First-principles data

We ran transition-state theory on optB88-vdW//r²SCAN+rVV10 (no better than guessing on published processes) on the initial uptake of Hf(NO3)4 after the inhibitor acetylacetone (enol) (100 Pa; a layer with a one-molecule gap in each cell wherever it stays) on bare tungsten(110) versus amorphous SiO₂, OH coverage 4.1 nm⁻² (p_precursor = 10 Pa) (remark: r2SCAN+rVV10 missed its lab check on sticking probabilities; first steps on ideal surfaces, not a film's selectivity; one patch of a glass that a learned potential made; the limits are for a further step that takes 1 s or no time; the slab has a lower form; this approach missed its lab check on selectivity; uptake on W(110) may be too high) and found that its lower limit of the common logarithm of the W(110)-to-SiO₂ uptake-rate ratio at 150 °C is 0.0 and its upper end of the range of log10(rate on W(110) / rate on SiO₂) for uptake at 150 °C is 1.5.